Calculated properties

cuprostibite (dicopper antimonide) by r2SCAN + SOC (remark: not checked against measurements) -> total Fermi surface area, summed over both spins 25.4 Å⁻², Fermi velocity averaged over the Fermi surface 9.98 ×10⁵ m/s, density of states at the Fermi level 0.269 states/(eV atom)
ZrIr (space group Cmcm) by r²SCAN (remark: not checked against measurements) -> total Fermi surface area, summed over both spins 17.7 Å⁻², Fermi velocity averaged over the Fermi surface 6.43 ×10⁵ m/s, density of states at the Fermi level 0.334 states/(eV atom)
MnP-type iridium monosilicide by RPBE (remark: not checked against measurements; the lattice has imaginary phonons at 295 K in one or more functionals) -> total Fermi surface area, summed over both spins 18.7 Å⁻², Fermi velocity averaged over the Fermi surface 4.64 ×10⁵ m/s, density of states at the Fermi level 0.391 states/(eV atom)
cubic titanium carbide by r²SCAN (remark: not checked against measurements) -> total Fermi surface area, summed over both spins 13.1 Å⁻², Fermi velocity averaged over the Fermi surface 6.95 ×10⁵ m/s, density of states at the Fermi level 0.125 states/(eV atom)
LaCu2 (space group P6/mmm) by r2SCAN + SOC (remark: not checked against measurements) -> total Fermi surface area, summed over both spins 26.9 Å⁻², Fermi velocity averaged over the Fermi surface 6.35 ×10⁵ m/s, density of states at the Fermi level 0.570 states/(eV atom)
NbIr (space group Pmma) by r²SCAN (remark: not checked against measurements; the lattice has imaginary phonons at 295 K in one or more functionals) -> total Fermi surface area, summed over both spins 36.7 Å⁻², Fermi velocity averaged over the Fermi surface 5.40 ×10⁵ m/s, density of states at the Fermi level 0.749 states/(eV atom)
YRh5 (space group P6/mmm) by HSE06 (remark: not checked against measurements; the lattice has imaginary phonons at 295 K in one or more functionals) -> total Fermi surface area, summed over both spins 42.3 Å⁻², Fermi velocity averaged over the Fermi surface 6.15 ×10⁵ m/s, density of states at the Fermi level 0.816 states/(eV atom)
ZrCo2Si2 (space group I4/mmm) by r²SCAN (remark: not checked against measurements) -> total Fermi surface area, summed over both spins 23.9 Å⁻², Fermi velocity averaged over the Fermi surface 5.16 ×10⁵ m/s, density of states at the Fermi level 0.412 states/(eV atom)